Simulation summary

With strained cells' stresses (r2SCAN+rVV10), we obtain for TaHS2 (P63/mmc) (temperature: 300, bands: hse06, carriers: holes, doping: 19) a longitudinal modulus used as AMSET input of 110 GPa.
Calculations on Th3P4-type Th3As4 (temperature: 600, bands: hse06, carriers: electrons, doping: 19) with strained cells' stresses (r2SCAN) yield a longitudinal modulus used as AMSET input of 175 GPa.
Calculations on NbKN2 (Pna2_1) with strained cells' stresses (r2SCAN) yield a longitudinal modulus used as AMSET input of 97 GPa.
Calculations on YLuCBr2 (P3m1) (temperature: 300, bands: hse06, carriers: electrons, doping: 19) with strained cells' stresses (r2SCAN+rVV10) yield a longitudinal modulus used as AMSET input of 76 GPa.